Computed values

Q: What does r2SCAN give for LaAu2 (I4_1/amd)?
A: The states at the Fermi level is 0.48 per eV per atom.

Task: estimate the r2SCAN result for LaPt2ZnGa (I-4m2).
Answer: elastic constant (C11) 143 GPa, elastic constant (C12) 97.2 GPa, elastic constant (C13) 115 GPa, elastic constant (C33) 155 GPa, elastic constant (C44) 28.1 GPa and elastic constant (C66) 3.8 GPa

Q: What does r2SCAN give for Ba7SiO4(BO3)3Br (P6_3mc)?
A: The bulk modulus is 71 GPa.

Task: estimate the r2SCAN result for BaGa2Al2 (I4/mmm).
Answer: field gradient Vzz (Ba) 4.99 ×10²¹ V/m², field gradient's asymmetry (Ba) 0.00, quadrupole coupling size (Ba) 28.5 MHz, highest NQR line (Ba) 14.2 MHz, field gradient Vzz (Ga) 1.42 ×10²¹ V/m² and field gradient's asymmetry (Ga) 0.00

Task: estimate the r2SCAN result for Ag7In2Ga2 (C2/m).
Answer: mean Bader basin volume (Ag) 18.3 Å³, mean Bader basin volume (In) 21.0 Å³ and mean Bader basin volume (Ga) 18.1 Å³

Task: estimate the r2SCAN result for Ca3Ni4Si2 (C2/m).
Answer: volume 17.7 Å³ per atom

Q: What does r2SCAN+rVV10 shifted to the HSE06 gap give for C14H16N2O2S4 (P2_1/c)?
A: The refractive index at 589 nm (at 46° from c) is 1.85, the refractive index at 589 nm (along b) is 2.07 and the refractive index at 589 nm (at 38° from a) is 2.42.

Task: estimate the r2SCAN result for Y2Zn3 (Cmcm).
Answer: mean Bader charge (Y) 1.53 e and mean Bader charge (Zn) -1.02 e

Q: What does r2SCAN give for BaHgF4 (C2/c)?
A: The energy above hull is 26 meV/atom, the cohesive energy is 3.88 eV/atom, the density is 6.36 g/cm³ and the formation energy with spin-orbit coupling is -2.870 eV/atom.

Q: What does r2SCAN give for V4RuRh4 (I4/mmm)?
A: The mean Bader charge (V) is 0.91 e, the mean Bader charge (Ru) is -0.40 e and the mean Bader charge (Rh) is -0.81 e.

Q: What does r2SCAN give for LiSmSn2 (Cmcm)?
A: The plasma frequency is 3.36 eV, the rms Fermi velocity is 6.42 ×10⁵ m/s, the resistivity times mean free path is 30.4 ×10⁻¹⁶ Ω m², the lowest plasma frequency is 1.96 eV, the highest plasma frequency is 3.94 eV and the resistivity times mean free path along best axis is 23.7 ×10⁻¹⁶ Ω m².

Task: estimate the r2SCAN result for Rb2MgPd2O6 (C2/m).
Answer: energy of formation -1.35 eV per atom

Task: estimate the r2SCAN result for RuRh2Pt (R-3m).
Answer: field gradient Vzz (Ru) 1.37 ×10²¹ V/m², field gradient's asymmetry (Ru) 0.00, quadrupole coupling size (Ru) 15.2 MHz, highest NQR line (Ru) 4.57 MHz, field gradient Vzz (Rh) 1.09 ×10²¹ V/m² and field gradient's asymmetry (Rh) 0.00

Q: What does r2SCAN+U give for TlFe(CO3)2 (R-3)?
A: The hole mass (in the ab plane) is 3.7 m_e and the hole mass (along c) is 5.6 m_e.

Task: estimate the r2SCAN+rVV10 result for C12H32CuLi2O18 (P1).
Answer: energy above hull 178 meV/atom, cohesive energy 4.24 eV/atom and density 1.75 g/cm³

Task: estimate the r2SCAN result for TiRuRh2 (P4/mmm).
Answer: elastic constant (C11) 351 GPa, elastic constant (C12) 226 GPa, elastic constant (C13) 197 GPa, elastic constant (C33) 382 GPa, elastic constant (C44) 172 GPa and elastic constant (C66) 181 GPa

Task: estimate the r2SCAN+rVV10 result for the 119Sn Mössbauer spectrum of In6SnBi2 (Amm2).
Answer: isomer shift against CaSnO3 or SnO2 (Sn) 2.39 mm/s, quadrupole splitting (Sn) -0.72 mm/s, field gradient Vzz (Sn) 8.71 ×10²¹ V/m² and field gradient's asymmetry (Sn) 0.09

Q: What does r2SCAN give for ZrNbSnC (P-3m1)?
A: The nearest neighbours (Nb–C) is 2.22 Å, the nearest neighbours (Zr–C) is 2.30 Å and the nearest neighbours (Nb–Sn) is 2.98 Å.

Task: estimate the HSE06 result for NiSe2O5 (Pbcn).
Answer: theoretical band gap 4.05 eV

Task: estimate the r2SCAN result for La2ZnAl (Fm-3m).
Answer: wavelength (dip in reflectance) 650 nm and reflectance (dip in reflectance) 58 %

Task: estimate the r2SCAN result for MgGa2Al2 (I4/mmm).
Answer: permittivity at 633 nm (ε1) 41 and permittivity at 633 nm (ε2) 23

Task: estimate the r2SCAN+rVV10 result for CsHgIn2Br8 (R-3).
Answer: energy of formation -1.02 eV per atom

Task: estimate the r2SCAN result for SrMg2Au2Zn2 (R-3m).
Answer: width of hyperbolic range 0.00 eV and mean interband ε2 from 800 to 2500 nm 27

Q: What does r2SCAN give for NaC3O3N3H3Cl (P6_3/mmc)?
A: The nearest neighbours (N–H) is 1.04 Å, the nearest neighbours (C–O) is 1.23 Å, the nearest neighbours (H–Cl) is 2.06 Å and the nearest neighbours (Na–O) is 2.41 Å.

Q: What does r2SCAN+rVV10 give for PbBi2Se2S2 (R-3m)?
A: The hole mass (in the ab plane) is 0.29 m_e and the hole mass (along c) is 0.50 m_e.

Q: What does r2SCAN give for V2AuSn (I4/mmm)?
A: The volume is 16.9 Å³ per atom.

Task: estimate the r2SCAN + SOC result for CaB2O2(OH)4 (C2/c).
Answer: r2SCAN gap with the coupling 6.37 eV

Task: estimate the r2SCAN result for LaAg3 (Cmcm).
Answer: permittivity at 633 nm (ε1) -8.7 and permittivity at 633 nm (ε2) 13

Task: estimate the r2SCAN result for Ba2NiRuGa6 (R-3m).
Answer: interband ε2 (3 eV) 18 and interband ε2 (5 eV) 5.9

Q: What does r2SCAN give for TaV6Al (Amm2)?
A: The states at the Fermi level is 1.05 per eV per atom.

Q: What does r2SCAN give for Ir2CrGa (P4/mmm)?
A: The mean Bader charge (Ir) is -0.93 e, the mean Bader charge (Cr) is 1.07 e and the mean Bader charge (Ga) is 0.79 e.

Q: What does r2SCAN give for Cs2Cu(SeO4)2·4H2O (P21/c)?
A: The net moment is 0.04 μB per atom.